- La₂MnCo₂ (Immm): DFT (r2SCAN) resistivity times mean free path along worst axis 33.3 ×10⁻¹⁶ Ω m²
- Mg₆Zn₂In (Immm): DFT (r2SCAN) resistivity times mean free path along worst axis 15.5 ×10⁻¹⁶ Ω m²
- Mg5In4 (I4/mmm): DFT (r2SCAN) resistivity times mean free path along worst axis 10.6 ×10⁻¹⁶ Ω m²
- Pd6Ge2Si (P-62m): DFT (r2SCAN) resistivity times mean free path along worst axis 19.8 ×10⁻¹⁶ Ω m²
- Ba₂PtGa₃ (Fmmm): DFT (r2SCAN) resistivity times mean free path along worst axis 60.5 ×10⁻¹⁶ Ω m²
- Sr₂InGeSe₅ (Cmc2₁): r²SCAN+rVV10 resistivity times mean free path along worst axis 600 ×10⁻¹⁶ Ω m²
- Nb₂Mn₄Ga₃C₃ (C2/c): DFT (r2SCAN) resistivity times mean free path along worst axis 37.3 ×10⁻¹⁶ Ω m², spin polarisation of current -15 %
- YNiAs2 (P4/nmm): DFT (r2SCAN) resistivity times mean free path along worst axis 29.7 ×10⁻¹⁶ Ω m²